HSE06 + spin-orbit coupling run on hexagonal ordered WSe0.5S1.5 in P-6m2, #187, hole carriers finished: maximum power factor divided by relaxation time at 300 K = 2.1 ×10¹⁰ W/(m K² s), maximum power factor divided by relaxation time at 600 K = 6.7 ×10¹⁰ W/(m K² s), maximum power factor divided by relaxation time at 900 K = 15 ×10¹⁰ W/(m K² s)
HSE06 + spin-orbit coupling run on tetragonal Sr4SbPO in I4mm, #107, electron transport finished: maximum power factor divided by relaxation time at 900 K with a Seebeck coefficient magnitude of at least 100 μV/K = 13 ×10¹⁰ W/(m K² s)
r2SCAN + spin-orbit coupling run on monoclinic La2Te4O11 in C2/c, #15, electron transport finished: maximum power factor divided by relaxation time at 600 K = 12 ×10¹⁰ W/(m K² s)
HSE run on strontium hexagallate magnetoplumbite, electron transport finished: maximum power factor divided by relaxation time at 600 K = 6.2 ×10¹⁰ W/(m K² s), maximum power factor divided by relaxation time at 900 K = 11 ×10¹⁰ W/(m K² s)
HSE06 + spin-orbit coupling run on cubic TiCoBi in F-43m, #216, hole carriers finished: maximum power factor divided by relaxation time at 300 K = 12 ×10¹⁰ W/(m K² s), maximum power factor divided by relaxation time at 600 K = 40 ×10¹⁰ W/(m K² s), maximum power factor divided by relaxation time at 900 K = 75 ×10¹⁰ W/(m K² s)
HSE06 + spin-orbit coupling run on tetragonal Cu2MgSnSe4 (copper magnesium tin selenide) in P-42m, #111, hole carriers finished: maximum power factor divided by relaxation time at 300 K = 11 ×10¹⁰ W/(m K² s), maximum power factor divided by relaxation time at 600 K = 37 ×10¹⁰ W/(m K² s), maximum power factor divided by relaxation time at 900 K = 67 ×10¹⁰ W/(m K² s)
HSE06 + spin-orbit coupling run on Ti3Sn7O20 in Cmmm, electrons finished: maximum power factor divided by relaxation time at 900 K = 17 ×10¹⁰ W/(m K² s)
HSE06 + spin-orbit coupling run on orthorhombic CsPdCl3 in Ibam, #72, electron transport finished: maximum power factor divided by relaxation time at 600 K = 13 ×10¹⁰ W/(m K² s), maximum power factor divided by relaxation time at 900 K = 12 ×10¹⁰ W/(m K² s)
HSE06 + spin-orbit coupling run on Bi4GeTe6S in P-3m1, holes finished: maximum power factor divided by relaxation time at 300 K = 7.6 ×10¹⁰ W/(m K² s), maximum power factor divided by relaxation time at 600 K = 12 ×10¹⁰ W/(m K² s), maximum power factor divided by relaxation time at 900 K = 16 ×10¹⁰ W/(m K² s)
HSE06 + spin-orbit coupling run on rhombohedral ordered ZnSe0.75S0.25 in R3m, #160, hole carriers finished: maximum power factor divided by relaxation time at 300 K with a Seebeck coefficient magnitude of at least 100 μV/K = 3.7 ×10¹⁰ W/(m K² s), maximum power factor divided by relaxation time at 600 K with a Seebeck coefficient magnitude of at least 100 μV/K = 13 ×10¹⁰ W/(m K² s)
HSE06 + spin-orbit coupling run on alpha-divanadium pentoxide in Pmmn, #59, hole carriers finished: maximum power factor divided by relaxation time at 900 K = 55 ×10¹⁰ W/(m K² s)
HSE06 + spin-orbit coupling run on cubic CdPd3O4 in Pm-3n, #223, hole carriers finished: maximum power factor divided by relaxation time at 300 K = 24 ×10¹⁰ W/(m K² s), maximum power factor divided by relaxation time at 600 K = 61 ×10¹⁰ W/(m K² s), maximum power factor divided by relaxation time at 900 K = 88 ×10¹⁰ W/(m K² s)